Computed values

When ordered MgAs0.75P1.25 (space group P1, No. 1) is calculated with DFT-HSE06, the heat of formation is -0.4 eV per atom.
When AgCuAu2Sn2 (space group Immm, No. 71) is calculated with DFT (LDA) (remark: doubtful: it includes the strain energy of another functional's geometry), the heat of formation is -0.1 eV per atom.